AuAg₃ (I4/mmm) / mBEEF (remark: doubtful) / DOS within ~0.4 eV of EF: 0.258 states/eV per atom
MnPtCuAl, (110) film, about 11 Å thick, with Cd for the outermost Al / PBEsol / electron work function: 4.6 eV